Calculated properties

We ran rev-vdW-DF2//r²SCAN+rVV10 on the reaction Ni* + Cl* + HBr(g) → NiBr* + HCl(g) at the added Ni atom (originally bonded to 4 Cl) on NiCl2(10-14) with one added NiCl2 unit (1.44 nm² cell) (remark: not checked against measurements; its electronic state is in doubt) and found that its reaction energy of the ligand's uptake is -0.28 eV. We ran RPBE//r²SCAN+rVV10 on the reaction Al* + THF(g) → Al(THF)* at the added Al atom (originally bonded to 5 F) on α-AlF<sub>3</sub>(01-12) with an added AlF<sub>3</sub> monomer (1.92 nm² cell) (remark: not checked against measurements; a state may be metastable) and found that its reaction energy of the ligand's uptake is -0.28 eV. When the reaction Al* + NMe3(g) → Al(NMe3)* at a top Al atom (originally bonded to 3 F and 3 O) on fluorine-passivated α-Al<sub>2</sub>O<sub>3</sub>(0001) with 10.2 fluorine atoms per nm² (in a rebuilt form of the surface, 1.37 nm² cell) is calculated with HSE06-D3(BJ)//r²SCAN+rVV10 (remark: not checked against measurements; a state may be metastable; the surface has many rebuilt forms, and lower ones may exist), the reaction energy of the ligand's uptake is -1.79 eV. When the reaction Zr* + F* + CH4(g) → Zr(CH3)* + HF(g) at a top Zr atom (originally bonded to 6 F; already out on the surface, 6.4 Å from its lattice site) on fluorinated (-111) facet of m-ZrO<sub>2</sub> carrying 18.0 F per square nanometre (in a rebuilt form of the surface, 1.33 nm² cell) is calculated with r²SCAN+rVV10 (remark: not checked against measurements; includes a rearrangement of the surface; the surface has many rebuilt forms, and lower ones may exist; the surface is metastable, as it has a lower form), the reaction energy of the ligand's uptake is 2.36 eV.